{"compound": "gas-phase ion-pair formation e⁻ + nHexNH2 → CH3CH2CH2CH2CH2CH2⁺ (rearranged) + NH2⁻ + e⁻", "system": "parent molecule: hexylamine", "method": "CCSD(T)//ωB97X-D3(BJ)", "remark": "not checked against measurements", "thermochemical threshold Eth(0 K) [eV]": 9.78}
{"compound": "adsorbed Mo monomer on Cu(110) stretched biaxially by 1.5%", "method": "r²SCAN+rVV10", "dTS(ad–Cu), shortest, lowest-barrier hop [Å]": 2.46, "perpendicular height at the transition state for the most favourable hop, referenced to the clean surface's highest atom [Å]": 1.34, "Bader charge at the transition state of the lowest-barrier hop [e]": 0.41, "absolute value of the Hirshfeld-projected spin moment on the adatom, easiest-hop TS [μ_B]": 3.71}
{"compound": "clean ruthenium (0001) surface", "system": "reaction CCTBA → Co2(CO)5(C6H10)* + CO* (CCTBA = dicobalt hexacarbonyl tert-butylacetylene), 1.01 nm² surface unit cell, gas-phase pressure of 10 Pa", "method": "transition-state theory on rev-vdW-DF2//r²SCAN+rVV10", "remark": "this method missed its lab check on sticking probabilities; a lower path may exist; other bonds change too; the adsorbed molecule has a nearly broken bond; the product can fall back, so it assumes a further step that takes 1 s; with estimated vibrations", "lg(r_net / s⁻¹) per site, competing pathways excluded, T = 150 °C": 4.1, "lg(r_net / s⁻¹) per site, competing pathways excluded, T = 250 °C": 3.8, "lg(r_net / s⁻¹) per site, competing pathways excluded, T = 350 °C": 3.4, "lg(r_net / s⁻¹) per site, competing pathways excluded, T = 450 °C": 3.1}
{"compound": "the gas-phase reaction WOBr2 → WBr2 + O", "method": "a collision-limit estimate on ωB97M(2)//PBE0-D3(BJ) with Lindemann falloff", "remark": "not checked against measurements; a ground state's spin is unsure", "upper-limit log10 k (k in s⁻¹) at 300 °C with 100 Pa of N2 as bath gas": -53.7}
{"compound": "clean (001) surface of C54-TiSi2", "system": "reaction [C4H9O3P]H* + MoCl5 → [C4H9O3P]MoCl4* + HCl at a full inhibitor layer of butylphosphonic acid (bound by BuPO3H2 → PC4H10O3* + H*; 3.8 per nm²), 1.57 nm² surface unit cell, gas-phase pressure of 10 Pa", "method": "transition-state theory on r²SCAN+rVV10", "remark": "not checked against measurements; each molecule is taken to wait as the bound ion; from a constrained structure, not a true saddle; the constraint may raise the top; the products lie above the transition state; the slab has a lower form; with estimated vibrations", "log10 of the reaction probability at 400 °C": -2.0}
{"compound": "OH-terminated α-cristobalite SiO2(101) bearing 4.9 single Si–OH groups per square nanometer", "system": "C atom (bonded to 3 C and Mg; one of 2 alike) of intact adsorbed Mg(EtCp)2, 0.61 nm⁻² coverage", "method": "r²SCAN ΔSCF on r²SCAN+rVV10 geometries", "remark": "not checked against measurements", "core-level C 1s binding-energy shift (relative to C bonded to 3 C and Mg in gaseous Mg(EtCp)2) [eV]": -0.97, "initial-state part of the C 1s shift (relative to C bonded to 3 C and Mg in gaseous Mg(EtCp)2) [eV]": -0.39, "final-state (screening) part of the C 1s shift (relative to C bonded to 3 C and Mg in gaseous Mg(EtCp)2) [eV]": -0.58}
{"compound": "Ta3Be2", "space_group": "P4/mbm", "method": "DFT-r2SCAN", "remark": "not checked against measurements", "Sharvin conductance per unit area through the (001) plane [×10¹⁵ S/m²]": 0.947, "Sharvin conductance per unit area through the (100) plane [×10¹⁵ S/m²]": 0.701, "Sharvin conductance per unit area through the (110) plane [×10¹⁵ S/m²]": 0.664, "Sharvin conductance per unit area through the (101) plane [×10¹⁵ S/m²]": 0.915, "Sharvin conductance per unit area through the (111) plane [×10¹⁵ S/m²]": 0.881, "direction-averaged specific Sharvin conductance [×10¹⁵ S/m²]": 0.789}
{"compound": "perovskite-type CaTiO3 in which lanthanum replaces 4 of the calcium atoms and aluminum replaces 4 of the titanium atoms in 8 formula units", "system": "one SQS realization, zero-stress geometry, s.g. P1", "method": "r²SCAN+rVV10", "remark": "not checked against measurements", "average distance from Ca to its bonded neighbors [Å]": 2.554, "shortest Ca–X bond (X = any bonded atom) [Å]": 2.397, "effective coordination number (ECN) of calcium": 9, "max. Ca displacement from ideal site [Å]": 0.21, "average distance from La to its bonded neighbors [Å]": 2.603, "shortest La–X bond (X = any bonded atom) [Å]": 2.403}
{"compound": "amorphous 3:1:2 indium-gallium-zinc oxide", "system": "In atom (bonded to 5 O at 2.03 to 2.30 Å), undefected host, quenched structure no. 5", "method": "DFT-r2SCAN", "remark": "such values missed their lab check, which had only other elements; a learned potential made the glass", "¹¹⁵In quadrupolar coupling constant C_Q [MHz]": 143, "quadrupole asymmetry parameter η": 0.77}
{"compound": "OH⁻ attack on the germanium model cluster GeH2(GeH3)-H in water with cleavage of the Ge–H bond", "system": "3 additional explicit water molecules, 1 M etchant, direct pathway without adduct formation", "method": "r²SCAN-D4/SMD//B3LYP-D4", "remark": "this method missed its lab check; no saddle was found, so a constrained structure stands in for it", "Gibbs energy of the first transition state relative to the separated reactants (Ge-O forms, Ge-H breaks and H transfer, 25 °C) [kJ/mol]": 126.9}
{"compound": "MoO2I2 + SiH4 → MoO2(SiH3)I + HI (silylation, gas phase)", "method": "r²SCAN-D4//ωB97X-D3(BJ)", "remark": "not checked against measurements; a species has a lower, rearranged form", "enthalpy of reaction at 298 K [kJ/mol]": 123.6}
{"compound": "pair of neutral Sn atoms in vacuum", "system": "energies in the center-of-mass system, collision at zero impact parameter, lowest state found", "method": "scalar-relativistic r²SCAN", "remark": "not checked against measurements", "closest-approach distance at 1000 eV [Å]": 0.728, "closest-approach distance at 3000 eV [Å]": 0.526}
{"compound": "H adsorbed on the Co/Si-terminated CoSi(100) surface with 12.8 preadsorbed Si atoms per nm²", "system": "in-plane cell area 1.56 nm²", "method": "r²SCAN+rVV10//rev-vdW-DF2", "remark": "the same calculation in rev-vdW-DF2 missed its lab check on clean surfaces; the slab's lower magnetic state isn't used; the clean surface's cell may differ in width", "adsorption energy difference from the bare surface (positive if weaker) [eV]": -0.36}
{"compound": "LaPt2Ge2", "space_group": "P4/nmm", "system": "r2SCAN structure", "method": "DFT-HSE06", "ρ₀λ product along a (constant mean free path approximation) [×10⁻¹⁶ Ω m²]": 10.8, "ρλ along the c axis at constant λ [×10⁻¹⁶ Ω m²]": 52.6, "ρλ (constant λ, from direction-averaged σ) [×10⁻¹⁶ Ω m²]": 14.7}
{"compound": "reaction LaH(g) → La(g) + H(g)", "method": "ωB97M-V//ωB97X-D3(BJ)", "remark": "not checked against measurements; includes a large, rough spin-orbit shift; spin-contaminated; an atom's spin-orbit lowering may be too small", "D_0 [eV]": 2.69}
{"compound": "platinum (Pt)", "space_group": "Fm-3m", "system": "H bound to a monovacancy, H coordinated by 3 Pt", "method": "r²SCAN+rVV10 on rescaled r²SCAN geometries", "remark": "run without spin, though r2SCAN would give the crystal moments", "ZPE-uncorrected E_bind(H_i–vacancy) with attraction taken as positive [eV]": 0.57, "Eb(H–vacancy) for interstitial H (positive = bound, incl. r²SCAN ZPE) [eV]": 0.59}
{"compound": "short-circuited Mo(110)/wurtzite AlN(0001)/Mo(110) capacitor", "system": "8 cation planes thick, bcc Mo strained to fit the film, abrupt single-domain model, polarized from bottom to top, with one N moved from the film's outermost layer into the electrode at the bottom interface, one per 42 Å², neutral cell", "method": "LDA on r²SCAN+rVV10 geometries", "remark": "not checked against measurements; includes the electrode's rearranging", "ΔE for N transfer (film → electrode) [eV]": 2.53}
{"compound": "Mo((CH3)3CN)2(N(CH3)2)2 adsorbed on Mo(110) precovered with 24.0 B per nm²", "system": "in-plane cell area 1.75 nm²", "method": "optB88-vdW//rev-vdW-DF2", "remark": "the same calculation in rev-vdW-DF2 missed its lab check on clean surfaces; the search may have missed a lower arrangement of the layer; it binds differently on the clean surface", "adsorption energy difference from the bare surface (positive if weaker) [eV]": 0.59}
{"compound": "amorphous InGaZnO4", "system": "O atom (bonded to 2 In and 1 Ga; 3.72 Å from the defect) at an O vacancy (charge 0; the missing O was bonded to 2 In and 1 Zn; nearest metals In at 1.8 Å, In at 1.8 Å, Zn at 2.9 Å, Zn at 3.4 Å and Ga at 3.6 Å)", "method": "DFT-r2SCAN", "remark": "such values missed their lab check; a learned potential made the glass", "C_Q (e²qQ/h) of ¹⁷O [MHz]": 4.19, "quadrupole asymmetry parameter η": 0.28}
{"compound": "180°-twisted ZrSe2 bilayer with AbC AcB stacking", "system": "in-plane lattice strained -2% along both axes, site letters run upward, cations lowercase and anions uppercase", "method": "HSE06 on r²SCAN+rVV10 geometries", "remark": "not checked against measurements", "theoretical bandgap [eV]": 0.83}
{"compound": "gas-phase dissociation AcOtBu⁻ (in loosely held pieces) → CH3C(O)OC(CH3)2 + CH3⁻", "system": "parent molecule: tert-butyl acetate", "method": "ωB97M-V//ωB97X-D3(BJ)", "remark": "not checked against measurements; the ion is at best metastable", "energy change on dissociation at 0 K [eV]": 3.48}
{"compound": "gold (Au)", "space_group": "Fm-3m", "system": "N interstitial (N_i)", "method": "RPBE", "remark": "not checked against measurements", "defect formation energy relative to the lowest-energy N site [eV]": 0.00}
{"compound": "amorphous Si2N2O surface terminated with 1.7 NH2, 3.4 OH and 3.4 NH groups per nm²", "system": "reaction AsH3 → AsH2* + H* (with the H going to the surface's N or O, opening one of the surface's Si-N bonds), 1.18 nm² surface unit cell, gas-phase pressure of 10 Pa", "method": "transition-state theory on r²SCAN+rVV10", "remark": "this method missed its lab check on sticking probabilities; its edge-sharing tetrahedra may be unusually reactive; one patch of a glass that a learned potential made; the product can fall back, so it assumes a further step that takes 1 s; the slab has a lower form", "lg(r_net / s⁻¹) per site, competing pathways excluded, T = 150 °C": -18.0, "lg(r_net / s⁻¹) per site, competing pathways excluded, T = 250 °C": -14.4, "lg(r_net / s⁻¹) per site, competing pathways excluded, T = 350 °C": -12.2, "lg(r_net / s⁻¹) per site, competing pathways excluded, T = 450 °C": -11.8}
{"compound": "Al2O3 (amorphous, 7.2 surface OH per nm²)", "system": "Cl atom (bonded to Zr, and to Al of the surface) of intact adsorbed ZrCl4, 0.90 nm⁻² coverage", "method": "r²SCAN ΔSCF on r²SCAN+rVV10 geometries", "remark": "its lab check passed, but had no case like this; one small patch, and a learned potential made the glass; the surface is metastable, as it has a lower form; a bond of the surface opens", "Cl 2p3/2 XPS peak position on a binding-energy scale zeroed at the adsorbate-free surface's vacuum level and calibrated with one measured line [eV]": 203.65}
{"compound": "ZnO (space group P63mc) doped with 1.2×10²¹ cm⁻³ Ge (2.78% of the Zn sublattice)", "system": "neutral dopants in a periodic supercell, undoped r2SCAN lattice parameters, without SOC", "method": "DFT-r2SCAN", "remark": "not checked against measurements", "free-electron density normalized to the dopant density (n/N_dop)": 2}
{"compound": "phosphosilicate glass (PSG) with P:Si = 1:8 (Si32P4O74 model)", "system": "one Kr atom, at the minimum-energy site of one simulation cell, centre 2.78 Å from the closest atom of the guest-free glass, closest contact Kr···O = 2.93 Å", "method": "r²SCAN+rVV10", "remark": "not checked against measurements; the glass is a bond-switching model", "E(host + dissolved gas) − E(host) − E(free gas) [eV]": 0.00, "zero-point vibrational energy (ZPVE) correction to the solution energy [eV]": 0.01}
{"compound": "amorphous In-Zn mixed oxide with a molar In-to-Zn ratio of 1:1", "system": "Zn atom (bonded to 4 O; 3.87 Å from the defect) at interstitial H (charge +1; as a hydroxyl; nearest metals Zn at 2.4 Å, In at 2.5 Å, Zn at 2.6 Å, In at 2.7 Å and Zn at 2.7 Å)", "method": "DFT-r2SCAN", "remark": "not checked against measurements; a learned potential made the glass; includes a lasting rearrangement of the glass; without the cell's charged background, about 0.2 eV higher per unit of positive charge; with the core hole its sign may differ", "initial-state ΔBE(Zn 1s) vs. the Zn mean in the defect-free film [eV]": 0.01, "initial-state ΔBE(Zn 1s) vs. the same atom without the defect [eV]": -0.05}
{"compound": "ordered Hf0.5Zr0.5O2", "space_group": "Pc", "system": "Fe interstitial migration, an ordered alloy, path: the lowest for long-range travel along one line, charge +3", "method": "DFT-r2SCAN", "remark": "a change of spin could lower the barrier; a rival form or path lies close; the supercell may bias an open shell's anisotropy; not checked against measurements", "lowest principal value of the migration dipole tensor, P_saddle − ⟨P_ground⟩ with the ground state averaged over its orientations (positive when it dilates the lattice) [eV]": -18.5, "intermediate principal value of the saddle-point elastic dipole tensor relative to the orientation-averaged ground state (positive = expansive) [eV]": -6.3, "ΔP_max, largest principal elastic dipole of the transition state after subtracting the orientation-averaged ground-state dipole (positive for dilatation of the crystal) [eV]": 15.2}
{"compound": "N–Pb pair (neutral atoms, isolated)", "system": "state: lowest found, ratio: interaction energy / unscreened nuclear repulsion energy", "method": "scalar-relativistic r²SCAN", "remark": "not checked against measurements", "screening function Φ(R = 0.2 Å)": 0.219, "screening function Φ(R = 0.25 Å)": 0.170, "screening function Φ(R = 0.3 Å)": 0.133, "screening function Φ(R = 0.35 Å)": 0.105, "screening function Φ(R = 0.4 Å)": 0.0842, "screening function Φ(R = 0.45 Å)": 0.0685}
{"compound": "polar orthorhombic (Pca21) Hf0.5Zr0.5O2 with Sc on 6.25% of the cation sites and compensating vacancies on 1.56% of the O sites", "system": "(111)-oriented film at -2% epitaxial strain, biaxial, one Hf15Zr15Sc2O63 special quasirandom structure, uniform switching through the t-phase", "method": "DFT (LDA)", "remark": "not checked against measurements", "energy barrier for polarization reversal [meV per formula unit]": 32.8, "relative energy of the reversed state (initial state = 0, dopants not redistributed) [meV per formula unit]": 3.7, "switched charge density along c divided by two (Ps) [μC/cm²]": 55.5}
{"compound": "cubic Y2O3", "space_group": "Ia-3", "system": "Gd on Y's site, on the 24d site with 6 O neighbours at a mean 2.28 Å", "method": "DD-RSH-CAM", "remark": "this charge state isn't settled", "nearest-neighbour Gd–O distance, charge state +2 [Å]": 2.24, "Gd displacement from the ideal lattice site, charge state +2 [Å]": 0.19, "nearest-neighbour Gd–O distance, charge state 0 [Å]": 2.30, "Gd displacement from the ideal lattice site, charge state 0 [Å]": 0.01, "nearest-neighbour Gd–O distance, charge state -1 [Å]": 2.28, "Gd displacement from the ideal lattice site, charge state -1 [Å]": 0.13}
{"compound": "the aqueous oxidation of the Ge-Si bond of GeH2(SiH3)-SiH3 (a cluster model of SiGe) by peracetic acid with HF", "system": "3 further explicit waters, etchant at 1 mol/L, its parts already together, one-step oxidation", "method": "ωB97M-V/C-PCM//B3LYP-D4", "remark": "this method missed its lab check; the change with temperature is unreliable; ωB97M-V's barriers for Ge and SiGe are far above those from measured etch rates", "log10 of the Eyring rate constant per bond (s⁻¹) at 80 °C and 1 M preassociated etchant": -5.9}